DFT results

PBE predicts that the (112̄0) surface plane of titanium tungsten nitride (TiWN) (P3m1) (7.5 Å film) has an E_surf of 2.68 J/m^2.

PBEsol predicts that a nanosheet of HfSeTe has an a of 3.798 Å and a distance between the outermost atomic planes of 3.338 Å.

SevenNet-0 (machine-learned potential) gives a substitutional O impurity at the N site (ON) (site 5 of 8) in Ge₃Si₃N₈ (Cc) (1 in 16) an energy of substitution of -1.59 eV.

HSE06@PBE predicts that a nanosheet of Sb₆SSe₄Te₄ (Cm) (1 layer) has a theoretical band-gap energy of 1.06 eV.

PBEsol predicts that Te substituting for Br in a sheet of Ge2PBr (1 in 8) has an energy of substitution of 1.53 eV.

AM05 predicts that hafnium tantalum carbide (HfTaC₂) (P4/mmm) has an electronic DOS in a window of about ±0.4 eV centered on the Fermi energy of 0.243 states/eV per atom.

PET-OMat-S (machine-learned potential) gives a B20 manganese monosilicide(001) slab (P2₁3) (9.1 Å film) an E_surf of 2.06 J/m^2.

BLYP gives barium phosphide (Ba₃P) (P3̄1m) an electronic DOS in a window of about ±0.4 eV centered on the Fermi energy of 0.766 states/eV per atom.

PBE gives a wurtzite aluminum nitride(112̄0) slab (P6₃mc) (9.3 Å film) an ionization potential of 5.85 eV. As measured, AlN (P63mc) has an ionisation energy of 9.5 eV (air-exposed epitaxial film, unchanged after sputter and anneal, synchrotron ARUPS).

r²SCAN predicts that the (001) surface of orthorhombic CaTiO3 (Pnma) (8.0 Å film) (remark: doubtful: it includes the strain energy of another functional's geometry) has an E_surf of 1.21 J/m^2.

PBE predicts that a neutral Ga antisite on the Mn site (GaMn) in MnGa₄ intermetallic (Im3̄m) (30-atom cell) has an average outward movement of the atoms coordinating the defect site of 0.070 Å and a max. displacement of host atoms of 0.074 Å.

PET-OMat-S (machine-learned potential) predicts that a substitutional W impurity at the Zr site (W_{Zr}) in hafnium zirconium vanadium nitride (HfZrVN₃) (P3m1) (1 in 4) has an energy of substitution of 3.57 eV.

HSE06@PBE predicts that the (100) surface of BaSrF4 (Pmn21) (8.0 Å film) has a CBM depth below vacuum of 0.90 eV.

PBEsol predicts that a film, in (111) orientation, of Cr (chromium) (about 11 Å thick, with Fe for the outermost Cr) (remark: doubtful) has a total magnetic moment per atom of 0.26 Bohr magnetons per atom.

PBEsol predicts that Hf₄CN₃ (C2/m) has an electronic DOS in a window of about ±0.2 eV centered on the Fermi energy of 0.260 states/eV per atom.

HSE06@PBE gives a nanosheet of 2H-tungsten ditelluride (3 layers) an ionization potential of 4.74 eV.